Calculated properties

formula  symmetry  method  formation energy [eV per atom]  expt.
monticellite (MgCaSiO₄)  Pnma  HSE06+D3  -3.16  formation enthalpy = -2261.9 kJ/mol (298 K)